compound & symmetry & case & theory & result \\
\hline
tetragonal intermetallic NiZn$_3$ & I4/mmm, #139 & - & DFT (r2SCAN) & R(450 nm) 54 %; R(550 nm) 52 %; R(633 nm) 50 %; R(650 nm) 49 % \\
Rb3Ce2SnS6 & C2/m & - & r2SCAN+rVV10 & C11 81.1 GPa; C12 27.7 GPa; C13 27.0 GPa; C22 80.5 GPa; C23 26.9 GPa; C33 65.2 GPa \\
triclinic C$_{14}$H$_{24}$Cu$_2$O$_{22}$ & P$\bar{1}$, #2 & - & r2SCAN+rVV10 & distance to the convex hull 133 meV atom⁻¹; crystal binding energy relative to isolated atoms 4.61 eV atom⁻¹; ρ 2.21 g/cm^3 \\
Sr2GeSbAs & P21/m & - & r2SCAN+rVV10 & R(450 nm) 37 %; R(550 nm) 35 %; R(633 nm) 35 %; R(650 nm) 34 % \\
rhombohedral intermetallic Sr$_2$LaCu$_9$ & R$\bar{3}$m, #166 & - & DFT (r2SCAN) & atomic volume 17.2 Å^3/atom \\
monoclinic calcium bismuth iron oxide (CaBiFeO$_5$) & P2$_1$/c, #14 & - & r2SCAN+U & Fe–O nearest-neighbor distance 1.90 Å; Bi–O nearest-neighbor distance 2.05 Å; Ca–O nearest-neighbor distance 2.22 Å \\
orthorhombic intermetallic MgAg$_3$Sn$_2$ & Cmcm, #63 & - & DFT (r2SCAN) & optical dielectric constant (real part, 633 nm) -21; imaginary part of the relative permittivity at 633 nm 22 \\
monoclinic lutetium bismuth gallium sulfide (Lu$_2$BiGaS$_6$) & P2$_1$/m, #11 & - & r2SCAN+rVV10 & atomic volume 24.1 Å^3/atom \\
MnBr2Cl2 & C2/c & - & r2SCAN+U+rVV10 & electron effective mass m* 0.58 m_e \\
BaCuMnS3 & Cmcm & - & DFT (r2SCAN) & D(E$_F$) 0.46 per eV per atom \\
Sr3Ni2Cu4P6 & Immm & - & DFT (r2SCAN) & interband contribution to ε$_2$ at 3 eV 6.7; interband contribution to ε$_2$ at 5 eV 7.8 \\
orthorhombic NaTaSb$_2$O$_8$ & Cmmm, #65 & - & DFT (r2SCAN) & heat of formation -2.04 eV atom⁻¹ \\
monoclinic intermetallic Ca$_4$Al$_2$Sn$_5$ & P2/m, #10 & - & DFT (r2SCAN) & CIE 1976 lightness 78; a* value 1; b* value 3; CIELAB chroma C* 4 \\
tetragonal sodium calcium tantalum oxide (Na$_2$Ca$_2$Ta$_3$O$_{10}$) & I4/mmm, #139 & - & DFT (r2SCAN) & plasma energy ħω_p 2.54 eV; rms electron group velocity at E$_F$ 6.37 ×10⁵ m/s; resistivity–mean free path product (ρλ) 50.0 ×10⁻¹⁶ Ω m²; min. plasma freq. 0.05 eV; maximum plasma energy ħω_p 3.11 eV; resistivity–mean free path product along the best axis 33.4 ×10⁻¹⁶ Ω m² \\
tetragonal calcium iridium indium boride (Ca$_2$Ir$_5$InB$_2$) & P4/mbm, #127 & Ir-193 Moessbauer spectrometry & DFT (r2SCAN) & mean IS (vs. metallic Ir) -0.35 mm/s \\
orthorhombic neodymium promethium aluminum oxide (NdPmAl$_2$O$_6$) & Imm2, #44 & - & DFT (r2SCAN) & splitting of the top two valence bands 0.01 eV \\
tetragonal cerium protactinium oxide (Ce$_4$PaO$_{10}$) & I4/m, #87 & - & DFT (r2SCAN) & magnitude of the Ce spin magnetic moment with spin-orbit coupling 0.23 Bohr magnetons; total spin magnetic moment with spin-orbit coupling 0.88 μB per formula unit \\
beta-zirconium molybdate & - & - & DFT (r2SCAN) & average QTAIM atomic volume of Zr 9.7 Å³; average QTAIM atomic volume of Mo 9.7 Å³; average QTAIM atomic volume of O 14.2 Å³ \\
tetragonal intermetallic ZrTi$_2$Fe & P4/mmm, #123 & - & DFT (r2SCAN) & CIE 1976 lightness 80; a* value 0.00; b* value 3; CIELAB chroma C* 3 \\
UTl2F7 & C2/c & - & r2SCAN+U shifted to the HSE06 gap & static refractive index n(0) 1.74; ε$_{inf}$ 3.02; index of refraction n for 589 nm light 1.77; long-wavelength refractive-index anisotropy 0.040; birefringence at 589 nm 0.045; V$_d$ 31 \\
orthorhombic BaGdCuSe$_2$S & Cmcm, #63 & - & r2SCAN+rVV10 shifted to the HSE06 gap & static refractive index n(0) 2.54; ε$_{inf}$ 6.48; index of refraction n for 589 nm light 2.74; long-wavelength refractive-index anisotropy 0.068; birefringence at 589 nm 0.076; direct absorption edge (α = 1 μm⁻¹) 2.55 eV \\
monoclinic sodium indium neptunium chloride (NaIn$_2$NpCl$_6$) & C2/m, #12 & - & r2SCAN+rVV10 & net magnetization 0.40 Bohr magnetons per atom \\
orthorhombic lithium chromium uranium selenide (LiCrUSe$_4$) & Imma, #74 & - & DFT (r2SCAN) & Cr 3d electron count per atom (filled states) 4.7; mean energy of the filled chromium 3d states measured from the Fermi level -2.77 eV; U 6d electron count per atom (filled states) 2.3; U 5f electron count per atom (filled states) 2.9; mean energy of the filled uranium 5f states measured from the Fermi level -0.93 eV; Se 4p electron count per atom (filled states) 4.6 \\
orthorhombic Sr$_3$CaMnTi$_3$O$_{12}$ & Pma2, #28 & - & r2SCAN+U & effective electron mass in the a direction 0.26 m_e; conduction-band effective mass along c 2.9 m_e; electron m* (∥ b) 3.2 m_e \\
tetragonal hafnium cobalt ruthenium boride (HfCoRu$_2$B) & P4/mmm, #123 & - & DFT (r2SCAN) & unscreened Drude plasma energy 3.13 eV; ħω of the lowest plasmon 13.85 eV; solar absorptivity of the opaque material 51 %; visible transmittance T$_{vis}$ at a film thickness of 10 nm 21 %; width of the photon-energy range with hyperbolic dispersion 0.00 eV; ⟨ε$_2$^inter⟩ (800–2500 nm) 21 \\
trigonal cerium americium oxide (CeAm$_2$O$_6$) & P$\bar{3}$m1, #164 & - & DFT (r2SCAN) & plasma energy ħω_p 1.90 eV; rms electron group velocity at E$_F$ 1.74 ×10⁵ m/s; resistivity–mean free path product (ρλ) 25.2 ×10⁻¹⁶ Ω m²; min. plasma freq. 0.46 eV; maximum plasma energy ħω_p 2.31 eV; resistivity–mean free path product along the best axis 17.3 ×10⁻¹⁶ Ω m² \\
orthorhombic intermetallic SrAl$_2$ & Imma, #74 & - & DFT (r2SCAN) & average Bader charge of Sr 1.26 e; average Bader charge of Al -0.63 e \\
orthorhombic lanthanum gold germanide (La$_3$AuGe$_3$) & Imm2, #44 & - & DFT (r2SCAN) & atomic volume 26.0 Å^3/atom \\
monoclinic niobium molybdenum oxide (Nb$_{15}$MoO$_{41}$) & C2, #5 & - & DFT (r2SCAN) & saturation magnetisation μ_0M_s 0.015 T; spin polarisation P(E$_F$) -71 % \\
triclinic NaPr(SeO$_4$)$_2$ & P$\bar{1}$, #2 & - & DFT (r2SCAN) & C45 5.6 GPa; C46 0.0 GPa; C56 -2.5 GPa \\
Zr2SeS2 & C2/m & - & DFT (r2SCAN) & D(E$_F$) 0.47 per eV per atom \\
orthorhombic cesium potassium silver chloride (CsK$_2$AgCl$_4$) & Cmcm, #63 & - & r2SCAN+rVV10 & modulus of the potassium nuclear quadrupole coupling e²Qq/h 0.985 MHz; frequency of the uppermost K NQR line 0.499 MHz; electric field gradient V$_{zz}$ at Ag -0.23 ×10²¹ V/m²; asymmetry parameter η of the Ag EFG tensor 0.42 \\